Simulation summary

HfZrO4 [Pc], +2% biaxial strain in the (100) plane by HSE06@PBE => theoretical band gap 5.67 eV
NiAs-type AlP [P63/mmc], +1% biaxial strain in the (0001) plane by DFT (r2SCAN) (remark: doubtful) => density of states within about 0.2 eV of the Fermi level 0.103 states/eV per atom, energy relative to the unstrained cell 2.356 meV/atom